Computed values

Formula & Space group & System & Theory & Result \\
\hline
ZrPd2Cu & I4/mmm & neutral Cu vacancy (V_Cu), at the Cu-rich extreme & r2SCAN meta-GGA & formation enthalpy 1.1 eV \\
Sc2Sn2O7 & Pmmn & (021) face & r2SCAN+rVV10 & ionization energy 6.8 eV \\